Formula; Space group; Functional; Average distance from the B site to its 6 nearest neighbors [Å]
monoclinic Ti₃B₂O; C2/m, monoclinic; r2SCAN; 2.215